Task: estimate the r²SCAN+rVV10 result for AgSbTeSe in P4/mmm (remark: metallic, and in good metals electrons carry most of the heat).
Answer: K/μ 2.85, compressional wave velocity 3.71 km s⁻¹, v_t 1.82 km s⁻¹, average acoustic velocity 2.04 km s⁻¹, Debye temp. 206 K and theoretical minimum κ_L 0.47 W m⁻¹ K⁻¹

Q: What does HSE06 give for RhMn2S4 in P4122?
A: The theoretical minimum vertical gap between the valence and conduction bands is 1.13 eV.

Q: What does r²SCAN+rVV10 give for Bi5TiY3 in P63/mcm?
A: The ω_p is 3.05 eV, the √⟨v_F²⟩ is 5.23 ×10⁵ m/s, the ρ_0λ product is 32.8 ×10⁻¹⁶ Ω m², the minimum plasma frequency is 1.88 eV, the largest principal plasma frequency is 4.56 eV and the product of resistivity and electron mean free path along the most favourable axis is 17.8 ×10⁻¹⁶ Ω m².

Task: estimate the r²SCAN result for CoFeMnTa in F-43m.
Answer: magnetic moment 1.26 μB/atom

Q: What does r²SCAN+rVV10 give for PaHg2Cl5 in I4/mmm?
A: The average Bader volume per Hg atom is 34.7 Å3, the average Bader volume per Pa atom is 18.8 Å3 and the average Bader volume per Cl atom is 32.4 Å3.

Q: What does r²SCAN give for Sn5Mg in C2/m?
A: The real relative permittivity (n² − k²) at 633 nm is -41 and the ε″(633 nm) is 24.

Q: What does r²SCAN+rVV10 give for Bi4Zn2Ba3 in C2/m?
A: The product of resistivity and electron mean free path along the least favourable axis is 564 ×10⁻¹⁶ Ω m².

Task: estimate the r²SCAN result for BaPb(CO3)2 in C2/c.
Answer: m_e* 1.70 m0